Simulation summary

[PBE] GeSi5 (Imm2), (100) surface, 7.8 Å film, hydrogen-capped (remark: doubtful: it includes the strain energy of another functional's geometry): surface energy relative to the bulk and H2 molecules = 0.173 J/m²